First-principles data

Within r²SCAN+rVV10, a top Si atom (originally bonded to 3 O and 1 F) carrying 1 I (the surface has 1 F fewer) on amorphous SiO2 with 4.1 F per nm² (1.45 nm² cell) (remark: one patch of a glass that a learned potential made) is found to have a Bader charge q of the silicon atom of 3.16 e, an outward movement of the Si atom of 0.02 angstrom, a shortest silicon–surface bond length of 1.62 angstrom and a residual coordination number of the Si atom to the surface of 3.